Simulation summary

- GaN, defect pair of scandium replacing gallium and manganese replacing gallium (Sc_Ga–Mn_Ga), charge +1, spin 3/2, about Cs symmetry, nucleus: Ga with 4 N at 1.93 to 2.01 Å, 3.2 Å from the atom with the most spin, mean of 2 alike: HSE (remark: the isotropic part lacks core polarization) principal value of A(⁶⁹Ga) closest to zero 19.2 MHz, intermediate-magnitude principal value of the ⁶⁹Ga hyperfine tensor 19.3 MHz, largest-magnitude principal value of the ⁶⁹Ga hyperfine tensor 22.0 MHz
- hydroxyl-covered wurtzite-type ZnO(0001) bearing 5.6 bridge-bonded OH groups per square nanometer, Cl atom (bonded to Si; accepting an H bond from O) of intact adsorbed SiH2Cl2, surface coverage 0.92 nm⁻²: r²SCAN ΔSCF on r²SCAN+rVV10 geometries (remark: its lab check passed, but had no case like this; the slab has an unscreened polarization field; the slab's own field lowers the top's lines by roughly 0.2 eV against the substrate's; at best metastable, as a reacted form is lower; a bond of the surface opens) Cl 2p3/2 core-level binding energy (CLBE, from the surface's pre-adsorption vacuum level, aligned to one measured peak) 201.50 eV
- GaN, layered hexagonal, buckling suppressed by constraint, cation-site dopants Mg (16.7%) and Zr (16.7%), pinned to the wurtzite polymorph's (0001) surface mesh, biaxial in-plane strain of +2%, cation disorder from a single Ga32Mg8Zr8N48 SQS: HSE06 on r²SCAN+rVV10 geometries (remark: this method missed its lab check) calculated VBM–CBM gap (counting any defect levels) 2.4 eV
- HfSiO4 [I41/amd], Mn on Hf's site, charge 0, spin 3/2, about C2v symmetry: r²SCAN on HSE06 geometries total hafnium spin population 0.01 electrons, total manganese spin population 2.97 electrons, total oxygen spin population 0.01 electrons, total silicon spin population 0.02 electrons
- GaAs, defect pair of a vacancy on the gallium sublattice and oxygen replacing arsenic (V_Ga–O_As), net magnetization 1 μB (q = -1), 0 μB (q = -2): HISS (remark: this method missed its lab check) (-/2-) level relative to the valence band maximum 0.70 eV, (-/2-) level's depth below the conduction band minimum 1.02 eV
- oxidative addition IrCl3(g) + SiH2Cl2(g) → IrH(SiHCl2)Cl3(g): ωB97X-D3(BJ) (remark: a species has a lower, rearranged form; a species is a high-lying triplet, not what would really form) Hirshfeld charge of the iridium atom in the product 0.23 e
- amorphous indium-zinc oxide (1:2 In:Zn), O atom (bonded to 3 In and 1 Zn; 3.70 Å from the defect) at interstitial H (charge +1; as a hydroxyl; nearest metals Zn at 2.4 Å, Zn at 2.5 Å, Zn at 2.6 Å, Zn at 2.7 Å and In at 2.7 Å): LAK on r²SCAN geometries (remark: such values missed their lab check; a learned potential made the glass) NQCC C_Q for ¹⁷O -0.58 MHz
- β-Si3N4 (0001) surface with NH2 and NH densities of 6.0 and 6.0 nm⁻², respectively, reaction N-H* + CoCp(CO)2 → N-Co(CO)2* + CpH (first ligand exchange), cell cross-section 1.50 nm² parallel to the surface: transition-state theory on rev-vdW-DF2//r²SCAN+rVV10 (remark: r2SCAN+rVV10 missed its lab check on barriers) log10 of the rate coefficient in s⁻¹ for crossing the barrier out of the adsorbed state at 100 °C -13.3, log10 of the rate coefficient in s⁻¹ for crossing the barrier out of the adsorbed state at 200 °C -7.9, log10 of the rate coefficient in s⁻¹ for crossing the barrier out of the adsorbed state at 300 °C -4.3, log10 of the rate coefficient in s⁻¹ for crossing the barrier out of the adsorbed state at 400 °C -1.8
- hydroxylated (-111) surface of monoclinic HfO2 with 2.3 terminal and 2.3 bridging OH groups per nm², Ti atom (bonded to 4 O, and to O of the surface) of intact adsorbed Ti(OMe)4, surface coverage 0.76 nm⁻²: r²SCAN on r²SCAN+rVV10 geometries (remark: a bond of the surface opens; less sure, as electrons probably drifted into a level that the hole pulls down) Q_Bader of Ti (final state, incl. core-hole charge) 2.04 e, adsorbate Bader electron gain in the core-hole state (overstates charge transfer) 0.43
- hafnium-doped, cation-deficient Al0.75Sc0.25N, hexagonal BN-like polymorph with planarity enforced, 6.25% dopant and 2.08% compensating vacancies on cation sites, pinned to the wurtzite polymorph's (0001) surface mesh, biaxial in-plane strain of -2%, cation disorder from a single Al32Sc12Hf3N48 SQS: r²SCAN+rVV10 (remark: not checked against measurements) total energy relative to the wurtzite-structure film 318.5 meV per formula unit
- ZrO2(-111) (monoclinic, hydroxylated, bridging OH at 4.5 nm⁻²), surface Zr atom (bonded to 6 O, and to O of the adsorbate; 1.2 Å below the adsorbate-free surface's top heavy atom) beside the adsorbed product of the step (O)2Zr(NEtMe)2* + H2O → (O)2Zr(NEtMe)(OH)* + HNEtMe (earlier: Zr(NEtMe)4 binds at O-H and loses NEtMe as HNEtMe, then the grafted group loses NEtMe as HNEtMe to another O-H), surface coverage 0.75 nm⁻²: r²SCAN ΔSCF on r²SCAN+rVV10 geometries (remark: its lab check passed, but had no case like this; its calibration, in a metal, may not carry over; the product may have lower forms; less sure for a transition metal in a compound) Zr 3d5/2 core-level binding energy (CLBE, from the surface's pre-adsorption vacuum level, aligned to one measured peak) 186.40 eV
- HfZrO4 [Pc], Sr on Hf's site next to Y on Hf's site, polar orthorhombic phase, Hf and Zr in alternate (001) planes, charge 0, spin 1/2, about C1 symmetry, nucleus: Zr with 7 O at 2.06 to 2.23 Å, 2.13 Å from the atom with the most spin: PBEsol on HSE06 geometries (remark: a lower, rearranged state exists) quadrupole interaction constant eQV_zz/h for zirconium-91 31.4 MHz, atomic spin population (Voronoi partitioning) -0.015 electrons
- polar orthorhombic (Pca21) HfO2 with Sc on 6.25% of the cation sites and Mo on 3.12% of the cation sites, stress-free, one quasi-random Hf29Sc2MoO64 cell: r²SCAN+rVV10 Sc effective coordination number 6.5, average bond distance of Sc to its bonded neighbors 2.147 Å, Hf effective coordination number 6.7, average bond distance of Hf to its bonded neighbors 2.129 Å, Mo effective coordination number 6.0, average bond distance of Mo to its bonded neighbors 1.957 Å
- amorphous indium-zinc oxide (1:5 In:Zn), O atom (bonded to 1 In and 3 Zn; 3.61 Å from the defect) at interstitial H (charge -1; as a hydroxyl; nearest metals Zn at 2.4 Å, Zn at 2.4 Å, Zn at 2.7 Å, Zn at 2.7 Å and Zn at 3.0 Å): LAK on r²SCAN geometries (remark: such values missed their lab check; a learned potential made the glass; it may ionize in a larger cell; metals trap two of the electrons, and in HSE06 such forms are almost never as stable as charge +1; includes a lasting rearrangement of the glass) NQCC C_Q for ¹⁷O 2.52 MHz
- the reaction Ir(CH2CHCH2)(CO)3* → Ir(CO)3* + CH2CHCH2* on Ir(111) precovered with 7.4 O per nm², 1.61 nm² cell: harmonic transition-state theory on RPBE//rev-vdW-DF2 (remark: a ligand is bound by another atom than usual; an adsorbed state may be short-lived; the barrier may be far too high, as the path may not begin at the reactant's lowest pose; a lower path, on which other bonds change too, may exist; may be too fast, as any rise to the separated fragments isn't counted) log10 k_f(200 °C) in s⁻¹ -9.7, log10 k_f(300 °C) in s⁻¹ -5.8, log10 k_f(400 °C) in s⁻¹ -3.2
- pristine Mo(100) after an uptake of 5.1 S atoms nm⁻², recoil ejection of S from the surface, outward normal impulse on an outermost sulfur atom bound to the surface via 5 molybdenum neighbors, 0.79 nm² simulation cell at 0 K: r²SCAN molecular dynamics (remark: this method missed its lab check on differences between elements' cohesive energies; from the kinematics of one elastic head-on hit from behind, so not a sputtering threshold) min. He ion impact energy for threshold recoil 18.3 eV, min. Ne ion impact energy for threshold recoil 7.63 eV, min. Ar ion impact energy for threshold recoil 7.32 eV, min. Kr ion impact energy for threshold recoil 9.03 eV, min. Xe ion impact energy for threshold recoil 11.5 eV, lowest primary electron energy able to impart the threshold recoil 96.5 keV
- stibnite Sb2S3 [Pnma], silver replacing antimony (Ag_Sb), at the 4c position, 6 × S at ⟨d⟩ = 2.84 Å: HSE d_min(Ag–S), q = +2 2.39 Å, silver displacement from the lattice site in the +2 charge state 0.97 Å, d_min(Ag–S), q = +1 2.48 Å, silver displacement from the lattice site in the +1 charge state 0.76 Å, d_min(Ag–S), q = 0 2.61 Å, silver displacement from the lattice site in the 0 charge state 0.93 Å
- GeSe (amorphous), reaction Ge-Ge + HCl → Ge-Cl + H-Ge of one molecule with one Ge-Ge bond, at one 2.6 Å bond picked for a low transition state, with the attacked Ge bonded to 3 Se and 1 Ge, and the leaving Ge to 2 Se and 1 Ge at angles of 92° and 93° to the bond, before the molecule comes: r²SCAN+rVV10 (remark: a learned potential made the glass) net Bader charge of the germanium atom under attack 0.67 e, q_Bader(leaving Ge) 0.60 e
- pristine AlN(11-20), reaction GaCl3(g) → GaCl2* + Cl* (dissociative adsorption; GaCl2 goes to the Al atom and Cl to the N atom) at two bonded surface atoms (bare Al and bare N), calculated in a cell of 1.07 square nanometers: rev-vdW-DF2//r²SCAN+rVV10 (remark: not checked against measurements; other bonds change too) reaction energy relative to the separated reactants -1.17 eV
- CuAu-I ordered In0.5Ga0.5As, defect pair of silicon replacing indium and beryllium replacing gallium (Si_In–Be_Ga), In and Ga in alternate (001) planes (the real alloy is mostly random), charge 0, C1 symmetry, atom: the defect's Be, with 4 As as neighbours: r²SCAN largest eigenvalue of the on-site force-constant matrix (all other atoms held fixed) 6.36 eV/Å², intermediate principal value of the onsite force-constant tensor Φ_ii (all other atoms clamped) 5.61 eV/Å², smallest eigenvalue of the on-site force-constant matrix with all other atoms held fixed 4.15 eV/Å²
- a P vacancy near the interface of HfO2 on In-terminated InP(001), 2.0 Å into the InP from interface 2, the lower cation-terminated (001) face of InP against HfO2, at a site bonded to 4 In: r²SCAN (remark: one site in one model; includes a wider rearrangement of the stack; the same calculation in HSE06 missed its lab check) ε(+1/0) − E_VBM, InP 0.86 eV, ε(0/-1) − E_VBM, InP 0.93 eV
- amorphous In-Ga-Zn-O (In:Ga:Zn = 1:4:1), O vacancy holding one H (charge +1): r²SCAN (remark: not checked against measurements; a learned potential made the glass; without the cell's charged background, about 0.2 eV higher per unit of positive charge; with the core hole its sign may differ; some sites include a lasting rearrangement of the glass) initial-state O 1s core-level shift (CLS) in binding energy versus the same atoms in the pristine host, averaged first over O within a 4 Å radius of the defect and then over 24 defect sites 0.13 eV, initial-state O 1s ⟨E_B(with defect) − E_B(without defect)⟩ over the same O atoms within 4 Å of the defect (minimum of 24 sites) -0.30 eV, initial-state ΔE_B(O 1s) (mean for the defect's O neighbors within 4 Å, referenced to the same atoms in the defect-free cell, highest of 24 sites) 0.30 eV
- AlH2Cl* → AlH2* + Cl* step on the (101) face of Al/Cu-terminated θ-CuAl2: rev-vdW-DF2 (remark: this method puts whole depositions too far uphill) ΔE_rxn (species adsorbed separately) 0.09 eV
- clean c-TaN(100) with a distorted structure, C atom (bonded to H and 2 C, and to Ta of the surface; C-C 1.47 to 1.57 Å, C-surface Ta 2.28 Å) of intact adsorbed MgCp2, surface coverage 0.65 nm⁻²: PBEsol ΔSCF on r²SCAN+rVV10 geometries (remark: not checked against measurements; the thin slab distorts; the surface is metastable, as it has a lower form; partly dissociated, with a bond stretched by over 18%; the slab is probably too thin, so it may be 0.4 eV off) core-level C 1s binding-energy shift (relative to C bonded to H, 2 C and Mg in gaseous MgCp2, after adding the adsorbate-free surface's work function) -2.52 eV